Computed values

compound, case, theory, remark, result
aqueous cleavage of the As-O bond of As(OH)2-OAs(OH)2 (a cluster model of the native oxide of a III-V compound of As) by F⁻, "3 extra explicit H2O, [etchant] = 1 M, associative pathway", r2SCAN-D4/SMD//B3LYP-D4, this method missed its lab check; the change with temperature is unreliable, log10 of the per-bond transition state theory rate in s⁻¹ at 80 °C in 1 M etchant 3.7
an isolated pair of neutral Cr and Co atoms, lowest electronic state found, scalar-relativistic r2SCAN, -, energy of the second-lowest electron configuration found relative to the lowest at r = 0.2 Å 0.21 eV; energy of the second-lowest electron configuration found relative to the lowest at r = 0.25 Å 0.32 eV; energy of the second-lowest electron configuration found relative to the lowest at r = 0.3 Å 0.01 eV; energy of the second-lowest electron configuration found relative to the lowest at r = 0.5 Å 0.32 eV; energy of the second-lowest electron configuration found relative to the lowest at r = 0.6 Å 0.26 eV; energy of the second-lowest electron configuration found relative to the lowest at r = 0.7 Å 0.30 eV
polar orthorhombic (Pca21) ZrO2 with Dy on 12.5% of the cation sites and compensating vacancies on 3.12% of the O sites, "stress-free, one quasi-random Zr28Dy4O62 cell", r2SCAN+rVV10, not checked against measurements; a more distorted form of the stress-free polar phase is lower, "isotropic aggregate bulk modulus, (K_V + K_R)/2 207 GPa; shear modulus (Voigt–Reuss–Hill average) 90 GPa"
"Cl* on a-InGaZnO4, OH density 6.9 nm⁻²", 0.86 adsorbates per nm², r2SCAN+rVV10, "not checked against measurements; one small patch, and a learned potential made the glass; the surface is metastable, as it has a lower form", "adsorption energy, negative when adsorption is favourable -1.68 eV; binding energy relative to ½ Cl2 (negative = more stable than ½ Cl2) -0.37 eV"